DFT results

MACE-MPA-0 (machine-learned potential) run on Cu3Si2 (space group R-3m), (10-11) surface, 9.3 Å film finished: surface energy = 1.0 J/m²
PBEsol run on Mn2CoB2 (space group No. 65), Pd replacing Co, substituted fraction x = 1/6 finished: substitution energy = 0.5 eV